Within optB88-vdW//rev-vdW-DF2, the MoO2Br2* + B* → MoO2Br* + BBr* step on the (110) surface of Mo (remark: the same calculation in rev-vdW-DF2 missed its lab check) is found to have a reaction barrier referenced to the separately adsorbed reactants of 1.03 eV.

the reaction CH3C(CH2)C(CH3)CH2O* + O* → CH3C(CH2)C(CH3)CHO* + OH* on Ru(10-15) was studied in rev-vdW-DF2 (remark: this method missed its lab check), where its reaction barrier referenced to the separately adsorbed reactants equals 1.75 eV.